First-principles data

Formula & Space group & System & Theory & Result \\
\hline
GeSeTh & I4/mmm & chlorine substituting for selenium, doped with 10% chlorine & r²SCAN & mean density of states in a window of roughly ±0.4 eV centred on E$_F$ 0.229 states/eV per atom \\
ordered Ba$_{0.5}$Sr$_{0.5}$Zr$_{0.5}$Ti$_{0.5}$O$_3$ & F$\bar{4}$3m & - & GGA-PBE & formation energy per atom -3.20 eV per atom \\